DFT results

BiSbSe3, sheet / DFT (LDA) / valence band maximum below the vacuum level: 5.9 eV
GaAl2P3 in P3m1, (11-20) surface, 5.8 Å film / DFT (PBE) / valence band maximum below the vacuum level: 5.6 eV
hexagonal-diamond Ge in P63/mmc, (11-20) surface, 10.0 Å film, hydrogen-capped / DFT (PBEsol) / valence band maximum below the vacuum level: 4.5 eV
monoclinic ZrO2 in P2_1/c, (001) face, 8.0 Å film / DFT (PBE) (remark: doubtful: a label or description may not fit the structure that was computed) / valence band maximum below the vacuum level: 7.1 eV
CdBr2, freestanding sheet / DFT (PBEsol) / valence band maximum below the vacuum level: 7.2 eV
BiSnSbS4, neutral S vacancy (next to 3 Bi) in a sheet, 28-atom cell / revTPSS / valence band maximum below the vacuum level: 5.2 eV
Zn3SO2 in Cmc21, (110) surface, 5.1 Å film / HSE06@PBE / valence band maximum below the vacuum level: 7.4 eV
MgGe3O4, freestanding sheet / hybrid DFT (HSE06) (remark: doubtful) / valence band maximum below the vacuum level: 6.0 eV